Calculated properties

an As vacancy near the interface of Al2O3 on cation-terminated In0.5Ga0.5As(001), 4.9 Å into the In0.5Ga0.5As from interface 1, the upper cation-terminated (001) face of In0.5Ga0.5As against Al2O3; HSE06 (remark: one site in one model; one charge is only metastable; the defect moves or rebonds away from this site; includes a wider rearrangement of the stack; this method missed its lab check); transition level above valence band of In0.5Ga0.5As (-2/-3) 1.11 eV
a-InGaZnO (In:Ga:Zn = 1:1:4), nearest metal to an H on metal at an O vacancy holding one H (charge -1; with two electrons trapped on metals); LAK on r2SCAN geometries (remark: such values missed their lab check; a learned potential made the glass; most sites may ionize in a larger cell; some sites include a lasting rearrangement of the glass; most sites are probably less stable than at charge +1); size of the quadrupole coupling C_Q of ⁷¹Ga (mean over 5 sites where that is Ga) 13.9 MHz; size of the quadrupole coupling C_Q of ⁷¹Ga (lowest of 5 sites where that is Ga) 7.0 MHz; size of the quadrupole coupling C_Q of ⁷¹Ga (highest of 5 sites where that is Ga) 24.1 MHz; scatter (1σ) of the size of the quadrupole coupling C_Q of ⁷¹Ga (over 5 sites where that is Ga) 6.2 MHz
HfO2 (Pca21), La on Hf's site next to a vacancy of O, in its lowest form at each charge; HSE06 (remark: not checked against measurements); relaxation volume (charge +1, Fermi level at the valence band top) 8.7 Å³; relaxation volume (charge +1, Fermi level at the conduction band bottom) 10.1 Å³; slope of the formation energy with tensile biaxial strain in the (001) plane (charge +1, Fermi level at the valence band top) -124 meV/%; slope of the formation energy with tensile strain under uniaxial stress along [100] (charge +1, Fermi level at the valence band top) -77 meV/%
Si-Si bond cleavage in Si(SiH₃)F₂-SiH₃ (a cluster model of silicon) by OH⁻ in aqueous solution, with 4 extra explicit water molecules and 1 M etchant, via an associative route; r2SCAN-D4/SMD//B3LYP-D4 (remark: this method missed its lab check; the change with temperature is unreliable); log10 of the Eyring rate per bond in s⁻¹ (80 °C, 1 mol/L of etchant) 6.3
N_O point defect close to the interface of amorphous Al₂O₃ on amorphous In₃GaZn₂O₈, interface 1, depth 6.9 Å into a-In₃GaZn₂O₈, CN(Ga) = 1, CN(In) = 1, CN(Zn) = 2; HISS (remark: one site in one model; a metastable level in HSE06; includes a wider rearrangement of the stack; not converged with the cell's size; its depth differs with its charge; the same calculation in HSE06 missed its lab check); transition level above valence band of amorphous In3GaZn2O8 (+5/+4) 2.09 eV; transition level above valence band of amorphous In3GaZn2O8 (+4/+3) 1.99 eV
InGaZnO₄ quenched into the amorphous state at 270 K ps⁻¹, hydroxyl's O at interstitial H (charge -1; with two electrons trapped on metals); r²SCAN (remark: such values missed their lab check; a learned potential made the glass; some sites may ionize in a larger cell; some sites aren't minima in HSE06; most sites include a lasting rearrangement of the glass; most sites are probably less stable than at charge +1); size of the quadrupole coupling C_Q of ¹⁷O (mean over the 6 sites where it's bonded to 2 In and 1 Zn) 4.78 MHz; size of the quadrupole coupling C_Q of ¹⁷O (mean over the 5 sites where it's bonded to 1 In and 2 Zn) 5.62 MHz
oxidation of the Ge–Si bond in SiGe (modeled by the cluster GeH₂(OH)-SiH₃) by H₂O₂ combined with HF in aqueous solution, 3 additional explicit water molecules, 1 M preassociated etchant, stepwise oxidation; r2SCAN-D4/SMD//B3LYP-D4 (remark: this method missed its lab check); Gibbs energy of the reactant complex relative to the separated reactants (25 °C) 9.6 kJ/mol; Gibbs energy of the intermediate relative to the separated reactants (with the bond whole, 25 °C) 25.6 kJ/mol; Gibbs energy of the second transition state relative to the separated reactants (Ge-O forms, Si-O forms, Ge-Si breaks, O-O breaks and 2 H transfers, 25 °C) 49.2 kJ/mol; Gibbs energy of the product complex relative to the separated reactants (25 °C) -434.0 kJ/mol
a-InGaZnO (In:Ga:Zn = 2:1:3), O atom (bonded to 2 In and 1 Ga; 3.23 Å from the defect) at interstitial H (charge -1; as H on metal; nearest metals In at 1.8 Å, Ga at 1.9 Å, Zn at 2.5 Å, Zn at 3.2 Å and In at 3.3 Å); HSE06 on r2SCAN geometries (remark: such values missed their lab check; a learned potential made the glass; usually not the lowest form at this charge; includes a lasting rearrangement of the glass); quadrupole coupling C_Q of ¹⁷O 3.46 MHz
interstitial C near the interface of amorphous Al2O3 on amorphous InGaZn4O7, 3.5 Å into the amorphous InGaZn4O7 from interface 2, bonded to 3 O at charge +4, bonded to 1 In + 2 O at charge +2; HSE06 (remark: one site in one model; shallow levels aren't counted; includes a wider rearrangement of the stack); stable charge with the Fermi level at the VBM of amorphous InGaZn4O7 4 e; stable charge with the Fermi level at the CBM of amorphous InGaZn4O7 2 e
amorphous In-Ga oxide (In:Ga = 2:1), O atom (bonded to 3 In and 1 Ga; 3.40 Å from the defect) at interstitial H (charge -1; as a hydroxyl; nearest metals In at 2.6 Å, In at 2.6 Å, In at 2.6 Å, Ga at 2.8 Å and In at 2.9 Å); r²SCAN (remark: such values missed their lab check; a learned potential made the glass; it may ionize in a larger cell; metals trap two of the electrons, and in HSE06 such forms are almost never as stable as charge +1); quadrupole coupling C_Q of ¹⁷O -1.82 MHz; field-gradient asymmetry η 0.46
Al₇BN₈ (No. 8), Ca-for-B substitution, ordered alloy; HSE06; distance from the Ca atom to its nearest neighbour, N (charge +1) 2.21 Å; displacement of the Ca atom from the lattice site (charge +1) 0.17 Å; distance from the Ca atom to its nearest neighbour, N (charge 0) 2.22 Å; displacement of the Ca atom from the lattice site (charge 0) 0.14 Å; distance from the Ca atom to its nearest neighbour, N (charge -1) 2.24 Å; displacement of the Ca atom from the lattice site (charge -1) 0.18 Å
RuSi (Pm-3m), Re migration by the vacancy mechanism, on Si's site, paired with a vacancy of Si; r²SCAN; Bader charge of Re (in the lowest state) 0.38 e; magnetic moment of Re (in the lowest state) 1.39 μB; relaxation volume (in the lowest state) 0.0 Å³; shortest Re-Ru distance (in the lowest state) 2.57 Å; shortest Re-Si distance (in the lowest state) 2.88 Å